DFT results

r2SCAN+rVV10 shifted to the HSE06 gap gives Cu(H2PO2)2 (space group Pbca) an onset of direct absorption at 1 per μm of 4.31 eV, a computed onset above band gap of 0.04 eV, an onset of direct absorption at 10 per μm of 4.37 eV, a direct absorption at 589 nm of 0.00 per μm and an efficiency of an ideal solar cell 0.5 μm thick by direct absorption of 0.0 %.
r2SCAN shifted to the HSE06 gap gives MgGa₄S₇ (space group Pmn2₁) an onset of direct absorption at 1 per μm of 3.64 eV, a computed onset above band gap of 0.19 eV, an onset of direct absorption at 10 per μm of 4.27 eV, a direct absorption at 589 nm of 0.00 per μm and an efficiency of an ideal solar cell 0.5 μm thick by direct absorption of 0.8 %.
r2SCAN+U+rVV10 shifted to the HSE06 gap predicts that NiRe2O8 (space group C2/m) has an onset of direct absorption at 1 per μm of 4.97 eV, a computed onset above band gap of 0.28 eV, an onset of direct absorption at 10 per μm of 5.20 eV, a direct absorption at 589 nm of 0.00 per μm and an efficiency of an ideal solar cell 0.5 μm thick by direct absorption of 0.0 %.
r2SCAN+rVV10 shifted to the HSE06 gap gives C₂₂H₁₉NOSe (space group P1) an onset of direct absorption at 1 per μm of 3.09 eV, a computed onset above band gap of 0.04 eV, an onset of direct absorption at 10 per μm of 3.10 eV, a direct absorption at 589 nm of 0.00 per μm and an efficiency of an ideal solar cell 0.5 μm thick by direct absorption of 2.4 %.
r2SCAN+rVV10 shifted to the HSE06 gap predicts that C₂H₃AgN₄ (space group C2/c) has an onset of direct absorption at 1 per μm of 5.17 eV, a computed onset above band gap of 0.28 eV, an onset of direct absorption at 10 per μm of 5.59 eV, a direct absorption at 589 nm of 0.00 per μm and an efficiency of an ideal solar cell 0.5 μm thick by direct absorption of 0.0 %.
r2SCAN+rVV10 shifted to the HSE06 gap gives Rb₂AgTaS₄ (space group Fddd) an onset of direct absorption at 1 per μm of 3.56 eV, a computed onset above band gap of 0.06 eV, an onset of direct absorption at 10 per μm of 3.77 eV, a direct absorption at 589 nm of 0.00 per μm and an efficiency of an ideal solar cell 0.5 μm thick by direct absorption of 1.1 %.
r2SCAN+U shifted to the HSE06 gap predicts that LaVF5 (space group C2/c) has an onset of direct absorption at 1 per μm of 3.58 eV, a computed onset above band gap of 0.20 eV, an onset of direct absorption at 10 per μm of 3.91 eV, a direct absorption at 589 nm of 0.00 per μm and an efficiency of an ideal solar cell 0.5 μm thick by direct absorption of 1.1 %.
r2SCAN+U shifted to the HSE06 gap gives CaNiSiO4·H2O (space group Cc) an onset of direct absorption at 1 per μm of 4.74 eV, a computed onset above band gap of 0.13 eV, an onset of direct absorption at 10 per μm of 5.22 eV, a direct absorption at 589 nm of 0.00 per μm and an efficiency of an ideal solar cell 0.5 μm thick by direct absorption of 0.0 %.
r2SCAN+U shifted to the HSE06 gap predicts that Mg₃Fe₃(PO₄)₄ (space group P1) has an onset of direct absorption at 1 per μm of 4.07 eV, a computed onset above band gap of 0.14 eV, an onset of direct absorption at 10 per μm of 6.75 eV, a direct absorption at 589 nm of 0.00 per μm and an efficiency of an ideal solar cell 0.5 μm thick by direct absorption of 0.0 %.
r2SCAN shifted to the HSE06 gap + SOC gives UO₂(SeO₃) (space group P2₁/m) an onset of direct absorption at 1 per μm of 3.94 eV, a computed onset above band gap of 0.17 eV, an onset of direct absorption at 10 per μm of 4.66 eV, a direct absorption at 589 nm of 0.00 per μm and an efficiency of an ideal solar cell 0.5 μm thick by direct absorption of 0.1 %.
r2SCAN+rVV10 shifted to the HSE06 gap predicts that C₂H₈N₄O₆Zn (space group P1̄) has an onset of direct absorption at 1 per μm of 5.93 eV, a computed onset above band gap of 0.06 eV, an onset of direct absorption at 10 per μm of 6.53 eV, a direct absorption at 589 nm of 0.00 per μm and an efficiency of an ideal solar cell 0.5 μm thick by direct absorption of 0.0 %.
r2SCAN shifted to the HSE06 gap gives monoclinic AlNbO₄ (space group C2/m) an onset of direct absorption at 1 per μm of 5.37 eV, a computed onset above band gap of 0.25 eV, an onset of direct absorption at 10 per μm of 5.68 eV, a direct absorption at 589 nm of 0.00 per μm and an efficiency of an ideal solar cell 0.5 μm thick by direct absorption of 0.0 %.